Computed values

According to PBE, indium arsenide has a unit-cell parameter a of 6.190 Å. Measurements on it find a = 6.05 Å (zinc blende).
According to r2SCAN, Ca replacing Y (Ca$_\text{Y}$) in YInGa$_2$N$_4$ in I-4, tetragonal (1 of 4 replaced) has a unit-cell parameter a of 4.891 Å, a c lattice constant of 9.323 Å, a mean dopant-site bond length (CN = 4) of 2.325 Å and a change in average atomic volume of 0.213 %.